Calculated properties

Task: estimate the r2SCAN on HSE06 geometries result for a vacancy of O in HfSiO4 (space group I41/amd) (charge -1, spin 1/2, about Cs symmetry, nucleus: O with 1 Si at 1.69 Å and 2 Hf at 2.09 to 2.23 Å, 3.94 Å from the atom with the most spin, mean of 2 alike) (remark: this charge is never the stable one; in a test radical the isotropic part was over 25% off the all-electron value).
Answer: ¹⁷O Fermi contact term -12.4 MHz and A_dip(¹⁷O) (A∥ = A_iso + 2A_dip) -1.65 MHz

Task: estimate the DFT-r2SCAN result for a vacancy on the Ga sublattice paired with a vacancy on the O sublattice in monoclinic Ga2O3 (most favourable atomic arrangement for each defect charge) (remark: not checked against measurements).
Answer: E(0/−) - E_VBM 1.07 eV, rate of change with pressure of ET − EV for the (0/-1) level 18 meV/GPa and pressure coefficient of EC − ε(0/-1) 27 meV/GPa

Q: What does r2SCAN+rVV10//rev-vdW-DF2 give for Al-terminated Al3Ti(110) with an adsorbed Cl atom (remark: the same calculation in rev-vdW-DF2 missed its lab check)?
A: The energy of adsorption (negative = exothermic) is -3.74 eV and the formation energy relative to HCl(g) and H2(g) is -1.47 eV.

Task: estimate the DFT-r2SCAN result for an In atom (neighbours O at 2.08, 2.13, 2.16, 2.19 and 2.19 Å; nearest metal Zn at 3.12 Å; 4.81 Å from the defect) at an O vacancy (charge +1; the missing O was bonded to 1 In and 2 Ga; nearest metals Ga at 1.8 Å, In at 2.0 Å, Ga at 2.2 Å, Zn at 3.4 Å and In at 3.6 Å) in amorphous InGaZnO_x (In/Ga/Zn molar ratio 2/1/1) (remark: a learned potential made the glass; this form is never the stable one in HSE06).
Answer: Ns↑ − Ns↓ in the atom's PAW sphere 0.004 electrons, l = 1 projected spin population in the atom's PAW augmentation sphere 0.002 electrons and d component of the site-projected spin magnetisation (PAW sphere) 0.000 electrons

Q: What does r2SCAN+rVV10 + harmonic transition-state theory on rescaled r2SCAN geometries and vibrations give for He diffusing interstitially in Rh (space group Fm-3m) (at 1 bar He, assuming a dilute solution and no compound formation) (remark: not checked against measurements; rough, as the barrier is comparable to kT)?
A: The base-10 logarithm of the permeability in atoms per meter per second at 100 °C is -56.3, the base-10 logarithm of the permeability in atoms per meter per second at 400 °C is -24.0 and the base-10 logarithm of the permeability in atoms per meter per second at 800 °C is -9.0.

Task: estimate the ωB97M-V/SMD//B3LYP-D4 with no outer waters result for [Cu(C4H5NO4)(H2O)]⁻(aq) (T-shaped, singlet, ligand bound by 1 amine N and 1 carboxyl O; ligand, in any protonation state: L-aspartate).
Answer: orbital energy of the HOMO -8.175 eV, lowest virtual orbital energy εL (possibly a diffuse state) 0.692 eV, continuum solvation free energy ΔG_solv -421.9 kJ mol⁻¹ and dipole moment in the center-of-mass frame 21.30 D

Task: estimate the r2SCAN+rVV10 result for Nb,N-codoped monoclinic HfO2 (P21/c) with Nb on 6.25% of cation sites and N on 3.12% of anion sites (unstressed, disorder represented by a single Hf30Nb2O62N2 quasirandom cell) (remark: not checked against measurements).
Answer: shortest axis of the pseudocubic unit cell 5.084 Å, intermediate-length cell edge in the pseudocubic setting 5.172 Å and maximum pseudocubic lattice parameter 5.267 Å

Q: What does TASK on r2SCAN+rVV10 geometries give for a metal-ferroelectric-metal stack of (001)-oriented P4mm PbTiO3 and Pt(001) electrodes at zero bias (17 cation planes thick, ending in PbO, fcc Pt strained to fit the film, abrupt single-domain model, with Sr in place of all the outermost cations at its top interface, at the top electrode) (remark: the same calculation in r2SCAN+rVV10 missed its lab check; carriers spilled into the film in r2SCAN+rVV10, so barriers and fields reflect a pinned band edge, not the interface; includes any change in the interface's bonding)?
A: The switching-induced shift of the electron injection barrier (P away from minus toward the electrode) is 2.24 eV.

Q: What does a collision-limit estimate on r2SCAN-D4//PBE0-D3(BJ) give for the gas-phase reaction SiCl(OiPr)3 → SiCl(OiPr)2 + OiPr (remark: not checked against measurements)?
A: The upper-bound log10 k(p→∞) at 200 °C, with k in s⁻¹ is -32.6, the upper-bound log10 k(p→∞) at 300 °C, with k in s⁻¹ is -23.2 and the upper-bound log10 k(p→∞) at 400 °C, with k in s⁻¹ is -16.6.

Task: estimate the r2SCAN-D4/SMD//B3LYP-D4 result for the aqueous cleavage of the Ge-O bond of Ge(OH)2F-OGe(OH)3 (a cluster model of GeO2) by HCl (3 further explicit waters, etchant at 1 mol/L, its parts already together, associative path) (remark: this method missed its lab check; the change with temperature is unreliable).
Answer: decadic logarithm of the Eyring–Polanyi rate per bond in s⁻¹ at 80 °C with the pre-formed etchant complex at 1 mol dm⁻³ 7.2

Q: What does r2SCAN-D4//ωB97X-D3(BJ) give for gaseous Zn(OAc)2 (name: bis(acetato)zinc) (remark: not checked against measurements)?
A: The IP_vert is 9.69 eV, the adiabatic ionisation potential (AIP) for forming the rearranged cation is 9.66 eV, the AEA is 0.55 eV and the vertical detachment energy of the anion is 2.14 eV.

Task: estimate the r2SCAN+rVV10 result for gallium-doped wurtzite Al0.67Sc0.33N (25% of cation sites) (unstressed, disorder represented by a single Al20Sc16Ga12N48 quasirandom cell) (remark: this method missed its lab check).
Answer: electromechanical coupling coefficient k_t² 16.2 %

Q: What does RPBE on rescaled r2SCAN geometries give for a free-standing 0.62 nm thick (111) film of NiSi2 (space group Fm-3m) (6 atomic layers, both faces Si-terminated and cut 0.78 Å above the next Ni layer, 300 K, current along [1-21]) (remark: not checked against measurements; a slightly lower magnetic state may exist)?
A: The width-normalised ballistic conductance for a chemical potential shift of -0.2 eV is 3.77 G₀/nm, the width-normalised ballistic conductance for a chemical potential shift of -0.1 eV is 4.08 G₀/nm, the width-normalised ballistic conductance for a chemical potential shift of +0.1 eV is 5.61 G₀/nm and the width-normalised ballistic conductance for a chemical potential shift of +0.2 eV is 5.36 G₀/nm.

Task: estimate the r2SCAN+rVV10 result for Au_4 on fully CH3-terminated Si(111) (one CH3 on each top Si atom) (lowest-energy flat-lying configuration) (remark: the flat form may be barely stable, or a saddle).
Answer: minimum Au–Au distance within the cluster 2.50 Å, distance to the nearest surface H atom 2.73 Å, cluster charge by Bader (QTAIM) partitioning -0.15 e, total Hirshfeld spin moment of the cluster 0.2 μ_B and adhesion energy relative to the free cluster frozen in its supported geometry (positive = bound) 0.77 eV

Q: What does r2SCAN+rVV10//rev-vdW-DF2 give for the reaction RhH(CO)2* + H* → Rh(CO)2* + H2* on Al/Rh-terminated RhAl(110) (remark: the same calculation in rev-vdW-DF2 missed its lab check)?
A: The ETS − EIS, with the reactants adsorbed separately as the initial state is 2.26 eV.

Task: estimate the DFT-r2SCAN result for interstitial H in amorphous In-Ga-Zn oxide (In:Ga:Zn = 3:1:1) (charge -1, as a hydroxyl whose O is bonded to In at 2.13 Å, In at 2.16 Å, with the next O 1.9 Å from H) (remark: a learned potential made the glass; this method's wavenumbers just missed their lab check).
Answer: harmonic O–H stretch wavenumber 3413 cm-1, O–H bond distance 0.983 Å and net charge on H by Bader partitioning 0.60 e